Li3PoO3(OH) [P21/m]; r2SCAN+rVV10; hole mass (normal to the ab plane) 1.3 m_e; hole mass (along a) 3.9 m_e; hole mass (along b) 4.2 m_e
Ac3PuO7 [Cmcm, orthorhombic]; r2SCAN+U; volume 17.5 Å³ per atom
Na4USe5 [I4/m, tetragonal]; r2SCAN+rVV10 shifted to the HSE06 gap; refractive index at long wavelengths 2.62; electronic permittivity 6.88; refractive index at 589 nm 2.79; birefringence at long wavelengths 0.069; birefringence at 589 nm 0.739; onset of direct absorption at 1 per μm 1.69 eV
NbMo3Fe8 [P3m1, trigonal]; r2SCAN; mean Bader basin volume (Nb) 14.2 Å³; mean Bader basin volume (Mo) 16.1 Å³; mean Bader basin volume (Fe) 12.0 Å³
Ir6CuGa5 [Cmmm]; r2SCAN; absorption of a small sphere in water (400 to 700 nm) 15 μm²/μm³; absorption of a small sphere in water (700 to 1350 nm) 6.9 μm²/μm³
LiBa2Ag4Al5 [Amm2, orthorhombic]; r2SCAN; absorption of a small sphere in water (400 to 700 nm) 17 μm²/μm³; absorption of a small sphere in water (700 to 1350 nm) 5.1 μm²/μm³
Ba5Y8Co4O21 [I4/m, tetragonal]; r2SCAN+U; calculated band gap 2.57 eV
iron tungstate [Cmmm, orthorhombic]; r2SCAN+U; electron density of states mass 3.7 m_e; effective density of conduction states at 300 K 1.8e+20 per cm³; distance to the next conduction band of its spin 0.02 eV; hole mass 1.0 m_e; hole density of states mass 3.3 m_e; effective density of valence states at 300 K 1.5e+20 per cm³
VBSe3 [R-3, rhombohedral]; r2SCAN+rVV10; calculated band gap 0.00 eV
Mg3AuZn [Imma, orthorhombic]; r2SCAN; states at the Fermi level 0.36 per eV per atom
Ba4AgCuO6 [Cmcm, orthorhombic]; r2SCAN+U; mean Bader charge (Ag) 0.47 e; mean Bader charge (Ba) 1.51 e; mean Bader charge (Cu) 1.06 e; mean Bader charge (O) -1.26 e
AgCo2GaF8 [C2/m, monoclinic]; r2SCAN+U; field gradient Vzz (Ag) 8.66 ×10²¹ V/m²; field gradient's asymmetry (Ag) 0.87; field gradient Vzz (Co) 8.19 ×10²¹ V/m²; field gradient's asymmetry (Co) 0.40; quadrupole coupling size (Co) 83.1 MHz; highest NQR line (Co) 17.5 MHz